Computed values

With transition-state theory with Eckart tunneling on PW6B95-D3(BJ)//ωB97X-D3(BJ), we obtain for the gas-phase abstraction RhCl3 + GeH3 → RhCl2 + GeH3Cl (remark: not checked against measurements; in ωB97M-V at 300 °C it's limited by collisions, so only an upper bound; a ground state's spin is unsure; needs a change of spin, so may be far slower; overstated, as the saddle lies below the reactants) a log10 of the rate constant in cm³ molecule⁻¹ s⁻¹ (100 °C, doublet path, high-pressure limit) of -9.5, a log10 of the rate constant in cm³ molecule⁻¹ s⁻¹ (200 °C, doublet path, high-pressure limit) of -9.5, a log10 of the rate constant in cm³ molecule⁻¹ s⁻¹ (300 °C, doublet path, high-pressure limit) of -9.4 and a log10 of the rate constant in cm³ molecule⁻¹ s⁻¹ (400 °C, doublet path, high-pressure limit) of -9.4.

Calculations on the gas-phase protolysis Ti(CH3)Cl3 + HI → TiCl3I + CH4 with transition-state theory with Eckart tunneling on PBE0-D3(BJ)//ωB97X-D3(BJ) (remark: the same calculation in ωB97M-V missed its lab check on rates) yield a log10 of the rate constant in cm³ molecule⁻¹ s⁻¹ (100 °C, high-pressure limit) of -20.8, a log10 of the rate constant in cm³ molecule⁻¹ s⁻¹ (200 °C, high-pressure limit) of -19.3, a log10 of the rate constant in cm³ molecule⁻¹ s⁻¹ (300 °C, high-pressure limit) of -18.3 and a log10 of the rate constant in cm³ molecule⁻¹ s⁻¹ (400 °C, high-pressure limit) of -17.6.

With transition-state theory with Eckart tunneling on r²SCAN-D4//ωB97X-D3(BJ), we obtain for the gas-phase ligand exchange Rh(EtCp)(CO)2 + Al(CH3)3 → Rh(CH3)(CO)2 + Al(EtCp)(CH3)2 (remark: not checked against measurements; one step's saddle wasn't found in DFT) a log10 of the rate constant in cm³ molecule⁻¹ s⁻¹ (100 °C, high-pressure limit) of -30.1, a log10 of the rate constant in cm³ molecule⁻¹ s⁻¹ (200 °C, high-pressure limit) of -25.6, a log10 of the rate constant in cm³ molecule⁻¹ s⁻¹ (300 °C, high-pressure limit) of -23.4 and a log10 of the rate constant in cm³ molecule⁻¹ s⁻¹ (400 °C, high-pressure limit) of -22.2.

Calculations on the gas-phase ligand exchange MeCpPtMe3 + TiCl4 → MeCpPtMe2Cl + Ti(CH3)Cl3 with transition-state theory with Eckart tunneling on ωB97M-V//ωB97X-D3(BJ) (remark: not checked against measurements) yield a log10 of the rate constant in cm³ molecule⁻¹ s⁻¹ (100 °C, high-pressure limit) of -38.1, a log10 of the rate constant in cm³ molecule⁻¹ s⁻¹ (200 °C, high-pressure limit) of -33.4, a log10 of the rate constant in cm³ molecule⁻¹ s⁻¹ (300 °C, high-pressure limit) of -30.3 and a log10 of the rate constant in cm³ molecule⁻¹ s⁻¹ (400 °C, high-pressure limit) of -28.1.

With transition-state theory with Eckart tunneling on ωB97M-V//ωB97X-D3(BJ), we obtain for the gas-phase ligand exchange MoH2(EtCp)2 + SiH3N(CH3)2 → MoH(N(CH3)2)(EtCp)2 + SiH4 (remark: not checked against measurements; part of the path wasn't followed, so the barrier may be higher) a log10 of the rate constant in cm³ molecule⁻¹ s⁻¹ (100 °C, high-pressure limit) of -48.2, a log10 of the rate constant in cm³ molecule⁻¹ s⁻¹ (200 °C, high-pressure limit) of -41.7, a log10 of the rate constant in cm³ molecule⁻¹ s⁻¹ (300 °C, high-pressure limit) of -37.4 and a log10 of the rate constant in cm³ molecule⁻¹ s⁻¹ (400 °C, high-pressure limit) of -34.4.

Calculations on the gas-phase oxidative addition Rh(Me-amd)(CO) + CH3CH2I → Rh(Me-amd)(C2H5)I(CO) (Me-amd: N,N'-dimethylacetamidinate) with transition-state theory with Eckart tunneling on PBE0-D3(BJ)//ωB97X-D3(BJ) (remark: the same calculation in ωB97M-V missed its lab check on rates; overstated, as the saddle lies below the reactants; may be far slower at low pressure; backside and radical paths weren't searched) yield a log10 of the rate constant in cm³ molecule⁻¹ s⁻¹ (100 °C, high-pressure limit) of -10.0, a log10 of the rate constant in cm³ molecule⁻¹ s⁻¹ (200 °C, high-pressure limit) of -11.1, a log10 of the rate constant in cm³ molecule⁻¹ s⁻¹ (300 °C, high-pressure limit) of -12.0 and a log10 of the rate constant in cm³ molecule⁻¹ s⁻¹ (400 °C, high-pressure limit) of -12.5.

With transition-state theory with Eckart tunneling on PW6B95-D3(BJ)//ωB97X-D3(BJ), we obtain for the gas-phase oxidative addition Rh(EtCp)(CO) + CH4 → RhH(EtCp)(CH3)(CO) (remark: the same calculation in ωB97M-V missed its lab check on rates; overstated, as the saddle lies below the reactants; may be far slower at low pressure) a log10 of the rate constant in cm³ molecule⁻¹ s⁻¹ (100 °C, high-pressure limit) of -11.7, a log10 of the rate constant in cm³ molecule⁻¹ s⁻¹ (200 °C, high-pressure limit) of -12.0, a log10 of the rate constant in cm³ molecule⁻¹ s⁻¹ (300 °C, high-pressure limit) of -12.1 and a log10 of the rate constant in cm³ molecule⁻¹ s⁻¹ (400 °C, high-pressure limit) of -12.2.

With transition-state theory with Eckart tunneling on PW6B95-D3(BJ)//ωB97X-D3(BJ), we obtain for the gas-phase protolysis SiH3N(CH3)2 + CH3CH(CH3)OH → SiH2(N(CH3)2)(OCH(CH3)2) + H2 (remark: the same calculation in ωB97M-V missed its lab check on rates) a log10 of the rate constant in cm³ molecule⁻¹ s⁻¹ (100 °C, high-pressure limit) of -30.8, a log10 of the rate constant in cm³ molecule⁻¹ s⁻¹ (200 °C, high-pressure limit) of -27.8, a log10 of the rate constant in cm³ molecule⁻¹ s⁻¹ (300 °C, high-pressure limit) of -25.8 and a log10 of the rate constant in cm³ molecule⁻¹ s⁻¹ (400 °C, high-pressure limit) of -24.3.

Calculations on IrF6 + (CH3)2NNH2 → Ir(CH3N(CH3)NH)F5 + HF (protonolysis, gas phase) with transition-state theory with Eckart tunneling on PW6B95-D3(BJ)//ωB97X-D3(BJ) (remark: the same calculation in ωB97M-V missed its lab check on rates; in ωB97M-V at 300 °C it's limited by collisions, so only an upper bound; needs a change of spin, so may be far slower; overstated, as the saddle lies below the reactants; strong spin-orbit coupling is left out) yield a log10 of the rate constant in cm³ molecule⁻¹ s⁻¹ (100 °C, quartet path, high-pressure limit) of -9.5, a log10 of the rate constant in cm³ molecule⁻¹ s⁻¹ (200 °C, quartet path, high-pressure limit) of -9.5, a log10 of the rate constant in cm³ molecule⁻¹ s⁻¹ (300 °C, quartet path, high-pressure limit) of -9.4 and a log10 of the rate constant in cm³ molecule⁻¹ s⁻¹ (400 °C, quartet path, high-pressure limit) of -9.4.

Calculations on the gas-phase reaction SiClF(CH3)2 + HF → SiClF2CH3 + CH4 with transition-state theory with Eckart tunneling on ωB97M-V//ωB97X-D3(BJ) (remark: this method missed its lab check on rates) yield a log10 of the rate constant in cm³ molecule⁻¹ s⁻¹ (100 °C, high-pressure limit) of -33.1, a log10 of the rate constant in cm³ molecule⁻¹ s⁻¹ (200 °C, high-pressure limit) of -29.0, a log10 of the rate constant in cm³ molecule⁻¹ s⁻¹ (300 °C, high-pressure limit) of -26.3 and a log10 of the rate constant in cm³ molecule⁻¹ s⁻¹ (400 °C, high-pressure limit) of -24.4.

Calculations on the gas-phase ligand exchange between Co(acac)2 and SiH2I2 yielding Co(acac)I and SiH2IOC(CH3)(CHC(CH3)(O)) (acac: acetylacetonate) with transition-state theory with Eckart tunneling on PW6B95-D3(BJ)//ωB97X-D3(BJ) (remark: not checked against measurements) yield a log10 of the rate constant in cm³ molecule⁻¹ s⁻¹ (100 °C, high-pressure limit) of -17.2, a log10 of the rate constant in cm³ molecule⁻¹ s⁻¹ (200 °C, high-pressure limit) of -17.0, a log10 of the rate constant in cm³ molecule⁻¹ s⁻¹ (300 °C, high-pressure limit) of -16.8 and a log10 of the rate constant in cm³ molecule⁻¹ s⁻¹ (400 °C, high-pressure limit) of -16.7.

With transition-state theory with Eckart tunneling on ωB97M-V//ωB97X-D3(BJ), we obtain for the gas-phase reaction HfI4 + PH3 → Hf(PH2)I3 + HI (remark: this method missed its lab check on rates) a log10 of the rate constant in cm³ molecule⁻¹ s⁻¹ (100 °C, high-pressure limit) of -33.0, a log10 of the rate constant in cm³ molecule⁻¹ s⁻¹ (200 °C, high-pressure limit) of -28.7, a log10 of the rate constant in cm³ molecule⁻¹ s⁻¹ (300 °C, high-pressure limit) of -25.8 and a log10 of the rate constant in cm³ molecule⁻¹ s⁻¹ (400 °C, high-pressure limit) of -23.8.

With transition-state theory with Eckart tunneling on PBE0-D3(BJ)//ωB97X-D3(BJ), we obtain for HfH2F2 + SiH4 → HfH3F + SiH3F (gas-phase ligand exchange) (remark: not checked against measurements) a log10 of the rate constant in cm³ molecule⁻¹ s⁻¹ (100 °C, high-pressure limit) of -27.4, a log10 of the rate constant in cm³ molecule⁻¹ s⁻¹ (200 °C, high-pressure limit) of -24.4, a log10 of the rate constant in cm³ molecule⁻¹ s⁻¹ (300 °C, high-pressure limit) of -22.5 and a log10 of the rate constant in cm³ molecule⁻¹ s⁻¹ (400 °C, high-pressure limit) of -21.1.

Calculations on the gas-phase protolysis Pt(CH3)3Cp + CH3CH2OH → Pt(CH3CH2O)(CH3)2Cp + CH4 with transition-state theory with Eckart tunneling on r²SCAN-D4//ωB97X-D3(BJ) (remark: the same calculation in ωB97M-V missed its lab check on rates) yield a log10 of the rate constant in cm³ molecule⁻¹ s⁻¹ (100 °C, high-pressure limit) of -35.5, a log10 of the rate constant in cm³ molecule⁻¹ s⁻¹ (200 °C, high-pressure limit) of -31.4, a log10 of the rate constant in cm³ molecule⁻¹ s⁻¹ (300 °C, high-pressure limit) of -28.5 and a log10 of the rate constant in cm³ molecule⁻¹ s⁻¹ (400 °C, high-pressure limit) of -26.5.

With transition-state theory with Eckart tunneling on ωB97M-V//ωB97X-D3(BJ), we obtain for the gas-phase reaction Ta(CH3)2Cl2F + HF → Ta(CH3)Cl2F2 + CH4 (remark: this method missed its lab check on rates) a log10 of the rate constant in cm³ molecule⁻¹ s⁻¹ (100 °C, high-pressure limit) of -15.6, a log10 of the rate constant in cm³ molecule⁻¹ s⁻¹ (200 °C, high-pressure limit) of -15.2, a log10 of the rate constant in cm³ molecule⁻¹ s⁻¹ (300 °C, high-pressure limit) of -14.8 and a log10 of the rate constant in cm³ molecule⁻¹ s⁻¹ (400 °C, high-pressure limit) of -14.6.

Calculations on the gas-phase ligand exchange MoOCl3 + SiH2Cl2 → MoH(O)Cl2 + SiHCl3 with transition-state theory with Eckart tunneling on PW6B95-D3(BJ)//ωB97X-D3(BJ) (remark: not checked against measurements) yield a log10 of the rate constant in cm³ molecule⁻¹ s⁻¹ (100 °C, high-pressure limit) of -22.2, a log10 of the rate constant in cm³ molecule⁻¹ s⁻¹ (200 °C, high-pressure limit) of -20.9, a log10 of the rate constant in cm³ molecule⁻¹ s⁻¹ (300 °C, high-pressure limit) of -20.0 and a log10 of the rate constant in cm³ molecule⁻¹ s⁻¹ (400 °C, high-pressure limit) of -19.3.

Calculations on the gas-phase ligand exchange SiH2I2 + TiCl4 → SiHClI2 + TiHCl3 with transition-state theory with Eckart tunneling on ωB97M-V//ωB97X-D3(BJ) (remark: not checked against measurements; part of the path wasn't followed, so the barrier may be higher) yield a log10 of the rate constant in cm³ molecule⁻¹ s⁻¹ (100 °C, high-pressure limit) of -30.8, a log10 of the rate constant in cm³ molecule⁻¹ s⁻¹ (200 °C, high-pressure limit) of -27.5, a log10 of the rate constant in cm³ molecule⁻¹ s⁻¹ (300 °C, high-pressure limit) of -25.3 and a log10 of the rate constant in cm³ molecule⁻¹ s⁻¹ (400 °C, high-pressure limit) of -23.8.

Calculations on the gas-phase reaction TiBr3F + HF → TiBr2F2 + HBr with transition-state theory with Eckart tunneling on ωB97M-V//ωB97X-D3(BJ) (remark: this method missed its lab check on rates) yield a log10 of the rate constant in cm³ molecule⁻¹ s⁻¹ (100 °C, high-pressure limit) of -17.5, a log10 of the rate constant in cm³ molecule⁻¹ s⁻¹ (200 °C, high-pressure limit) of -16.6, a log10 of the rate constant in cm³ molecule⁻¹ s⁻¹ (300 °C, high-pressure limit) of -16.0 and a log10 of the rate constant in cm³ molecule⁻¹ s⁻¹ (400 °C, high-pressure limit) of -15.5.

With transition-state theory with Eckart tunneling on CCSD(T)//ωB97X-D3(BJ), we obtain for the gas-phase reaction RuOF3I + HI → RuOF2I2 + HF (remark: the same calculation in ωB97M-V missed its lab check on rates; its basis overbinds saddles with such heavy atoms, so the barrier is probably too low) a log10 of the rate constant in cm³ molecule⁻¹ s⁻¹ (100 °C, high-pressure limit) of -17.4, a log10 of the rate constant in cm³ molecule⁻¹ s⁻¹ (200 °C, high-pressure limit) of -16.6, a log10 of the rate constant in cm³ molecule⁻¹ s⁻¹ (300 °C, high-pressure limit) of -16.1 and a log10 of the rate constant in cm³ molecule⁻¹ s⁻¹ (400 °C, high-pressure limit) of -15.7.

Calculations on the gas-phase reaction HfCl4 + CH3SH → Hf(CH3S)Cl3 + HCl with transition-state theory with Eckart tunneling on CCSD(T)//ωB97X-D3(BJ) (remark: the same calculation in ωB97M-V missed its lab check on rates; its basis overbinds saddles with such heavy atoms, so the barrier is probably too low) yield a log10 of the rate constant in cm³ molecule⁻¹ s⁻¹ (100 °C, high-pressure limit) of -22.7, a log10 of the rate constant in cm³ molecule⁻¹ s⁻¹ (200 °C, high-pressure limit) of -20.8, a log10 of the rate constant in cm³ molecule⁻¹ s⁻¹ (300 °C, high-pressure limit) of -19.6 and a log10 of the rate constant in cm³ molecule⁻¹ s⁻¹ (400 °C, high-pressure limit) of -18.7.

Calculations on the gas-phase ligand exchange SiF3CH2CH3 + Zn(C2H5)2 → SiF2(CH2CH3)2 + Zn(C2H5)F with transition-state theory with Eckart tunneling on r²SCAN-D4//ωB97X-D3(BJ) (remark: not checked against measurements) yield a log10 of the rate constant in cm³ molecule⁻¹ s⁻¹ (100 °C, high-pressure limit) of -29.5, a log10 of the rate constant in cm³ molecule⁻¹ s⁻¹ (200 °C, high-pressure limit) of -26.7, a log10 of the rate constant in cm³ molecule⁻¹ s⁻¹ (300 °C, high-pressure limit) of -24.8 and a log10 of the rate constant in cm³ molecule⁻¹ s⁻¹ (400 °C, high-pressure limit) of -23.4.